Crystal & Symmetry & Case & Method & M_tot per cell [μB] & Largest atomic spin magnetic moment [μB] \\
\hline
AlNaK2P2 & Ibam, no. 72 & substitutional Ba on the K site (BaK), substitution level 1/8 & TASK & 1 & 0.067 \\